{"compound": "orthorhombic K2Li2TiTe4", "space_group": "C222", "method": "PBEsol+DMFT", "largest lasting moment of a d shell in the paramagnet [μB]": 0.031, "largest instantaneous moment of a d shell [μB]": 1.558}
{"compound": "monoclinic RbCs3KF5", "space_group": "Cm", "method": "DFT (PBEsol)", "mean electronic relative permittivity": 2.317, "long-wavelength refractive index (mean over directions)": 1.522}
{"compound": "monoclinic ordered PbSe0.2Te0.8", "space_group": "C2/m", "system": "+2% biaxial strain in the (010) plane", "method": "GFN1-xTB (tight binding)", "volume [Å³ per atom]": 29.9}
{"compound": "monoclinic Ba3Ca2SnS6", "space_group": "C2", "method": "r2SCAN meta-GGA", "mean distance from the Ca site to its 6 nearest neighbours [Å]": 2.955}
{"compound": "Mg3Ir2ZnSi2", "space_group": "P3m1", "method": "HSE06 hybrid DFT", "volume [Å³ per atom]": 16.0}
{"compound": "cubic BaCaZnMg", "space_group": "F-43m", "method": "optB88-vdW", "energy of formation [eV per atom]": -0.15}
{"compound": "monoclinic K2AcAlSe4", "space_group": "P2/m", "method": "DSH", "calculated smallest direct gap [eV]": 2.113}
{"compound": "tetragonal Zn2SnSe4", "space_group": "I-4", "method": "DFT (PBEsol)", "hole mass (harmonic mean over directions) [m_e]": 0.209, "shear modulus (Hill average) [GPa]": 22.34, "Young's modulus (Hill average) [GPa]": 56.26, "elastic constant C11 [GPa]": 57.64, "elastic constant C12 [GPa]": 33.48}
{"compound": "NiO2F2", "space_group": "P-1", "method": "HSE06 hybrid DFT", "calculated band gap [eV]": 2.17}
{"compound": "monoclinic ordered MgS0.25Te0.75", "space_group": "Cm", "system": "-1% biaxial strain in the (001) plane", "method": "DFT (PBEsol)", "calculated band gap [eV]": 1.85}
{"compound": "Ti6GaSn2", "space_group": "P-62m", "method": "PET-MAD-S 1.6 (machine-learned potential)", "energy of formation [eV per atom]": -0.37}
{"compound": "hexagonal Zn3Si", "space_group": "P6_3/mmc", "method": "DFT-LDA", "volume [Å³ per atom]": 14.3}
{"compound": "hexagonal Mg2LaHgP3", "space_group": "P6_3/mmc", "system": "+2.4% uniaxial strain along [11-20]", "method": "optPBE-vdW", "energy relative to the unstrained cell [meV/atom]": 3.560, "uniaxial stress, positive in tension [GPa]": 2.168}
{"compound": "alpha-V2O5", "space_group": "Pmmn", "system": "+1.5% biaxial strain in the (100) plane", "method": "r2SCAN meta-GGA", "lowest optical phonon at the zone centre (negative if imaginary) [cm⁻¹]": 69.19, "mean electronic relative permittivity": 4.905, "long-wavelength refractive index (mean over directions)": 2.215, "observed": "unstrained V2O5 (Pmmn): electronic permittivity = 4, refractive index = 2.42"}
{"compound": "rhombohedral BaPbTe2", "space_group": "R-3m", "method": "DFT (PBEsol)", "lowest optical phonon at the zone centre (negative if imaginary) [cm⁻¹]": 48.20, "mean electronic relative permittivity": 10.40, "mean lattice thermal conductivity at 300 K [W/(m K)]": 1.560, "lattice thermal conductivity across the c axis at 300 K [W/(m K)]": 1.511, "lattice thermal conductivity along the c axis at 300 K [W/(m K)]": 1.659, "mean lattice thermal conductivity at 300 K with a single isotope of each element [W/(m K)]": 1.565}
{"compound": "monoclinic YTl2BiSeS3", "space_group": "Pm", "method": "r2SCAN meta-GGA", "static permittivity": 53.2}